KSn2IrS6 [C2/m] was studied in DFT-r2SCAN, where its calculated band gap equals 1.96 eV. monoclinic Lu2Sr2S5 [C2/m] was studied in r2SCAN+rVV10, where its calculated band gap equals 0.93 eV. HgAu2S2 [Cmce] was studied in DFT-HSE06, where its calculated band gap equals 2.57 eV. rhombohedral CaZnC2O6 [R-3] was studied in an optimally tuned hybrid with spin-orbit coupling, where its calculated band gap equals 8.02 eV. rhombohedral Fe5LiS8 [R-3m] was studied in DFT-r2SCAN, where its calculated band gap equals 0.00 eV. Within DFT-HSE06, tetragonal Co2RbO4 [I-4] is found to have a calculated band gap of 2.47 eV. SrS·2H2O [P4mm] was studied in DFT-HSE06, where its calculated band gap equals 4.96 eV. Within DFT-HSE06, trigonal Ta2Sr4O9 [P-3m1] is found to have a calculated band gap of 4.99 eV. In experiments on Ta2Sr4O9 (cubic), the band gap is 4.81 eV (powder). triclinic ThFeI5Br [P1] was studied in r2SCAN+U+rVV10, where its calculated band gap equals 2.25 eV. Within DD-r2SCANH with spin-orbit coupling, KCuP2S6 [P1] is found to have a calculated band gap of 3.18 eV. Cs4Sn5 [I4] was studied in DFT-HSE06, where its calculated band gap equals 1.03 eV. monoclinic copper(I) iodide [Pm] was studied in vdW-DF-cx, where its calculated band gap equals 0.67 eV. In the lab, CuI (F-43m) shows a band gap of 2.95 eV (298 K).